Calculated properties

HSE06 gives a neutral Ba vacancy in ZnPtBa (space group No. 194) (supercell of 24 atoms) (remark: doubtful) an average DOS within approximately ±0.4 eV of the Fermi level of 0.256 states/eV per atom.
PBEsol+DMFT predicts that Cl substituting for F (next to 1 Sc) in CoAg2ScF7 (space group No. 74) (1-in-28 replacement) (remark: not the ground state) has a largest long-lived d-shell local moment in the paramagnetic state of 2.924 μ_B and a largest instantaneous d-electron local moment of 2.937 μ_B.
GW (G0W0 from r²SCAN) gives the Ca5SrO6 (010) surface (space group No. 12) (5.1-Å-thick slab) a calculated minimum direct band gap of 3.073 eV.
GGA-PBEsol gives the (0001) surface of Co (space group P6/mmm) (10.4 Å film) an average nearest-neighbour interatomic distance of 2.265 angstrom, a vertical distance between the film's topmost and bottommost nuclei of 9.261 angstrom and a shortest interatomic distance of 2.253 angstrom.
HSE06 predicts that a neutral Fe vacancy in YFe2BSi (space group I4mm) (25-atom cell) has an average DOS within approximately ±0.4 eV of the Fermi level of 0.368 states/eV per atom, a spin polarization P close to the Fermi level of 9.81 %, a total magnetic moment per cell of 23.55 μ_B and a maximum atom-resolved spin moment of 2.939 μ_B.
vdW-DF2 gives As substituting for O (5-fold site) in BaAl2O4 (space group P6322) (1 in 24) (remark: doubtful: it includes the strain energy of another functional's geometry) an energy of substitution of 7.37 eV.
r²SCAN gives Au5Ga2SnPb (space group Cm) an average distance d_avg from Sn to the 7 nearest atoms of 2.930 angstrom and an average distance d_avg from Pb to the 7 nearest atoms of 3.015 angstrom.
HSE06 predicts that GaLaSe2 (space group No. 31) has a calculated largest energy gap near the Fermi level of 2.172 eV and a calculated energy of the lowest unoccupied state relative to the highest occupied state of 2.172 eV.
r²SCAN predicts that NiPt7Al4 (space group Pm) has a volume of 14.2 Å3/atom.
r²SCAN gives MgLi3O (space group No. 166) a cell parameter a of 5.805 angstrom, a c of 7.105 angstrom, a ρ_calc of 1.469 g/cm3, an average nearest-neighbour interatomic distance of 2.222 angstrom and an average distance d_avg from Mg to the 12 nearest atoms of 2.902 angstrom.
GGA-PBEsol gives ordered Mg0.25Cd0.75Te (space group No. 8) a calculated largest energy gap near the Fermi level of 1.032 eV and a calculated energy of the lowest unoccupied state relative to the highest occupied state of 1.032 eV.
MACE-MPA-0 (machine-learned potential) gives W substituting for Hf in Ti5HfN5 (space group No. 12) (1-in-4 replacement) an energy of substitution of 2.74 eV.